Computed values

[DFT (r2SCAN)] SrIn4As2 in C2/m, #12, in the unit cell of BaIn4As2: mean nearest-neighbour distance = 2.912 Å, average Sr-site bond length (14 nearest neighbors) = 3.654 Å
[PBEsol+D3] BaBiF6 in R-3m, #166, under an applied pressure of 2 GPa: density of states N(E) averaged over approximately EF ± 0.2 eV = 0.431 states/eV per atom
[DFT-PBEsol] PdSn3Bi3 in I4mm: average volume per atom = 25.8 Å3/atom
[DFT (r2SCAN)] chalcopyrite ZnSiP2 in I-42d, #122, -0.8% equibiaxial strain in (110): average volume per atom = 18.7 Å3/atom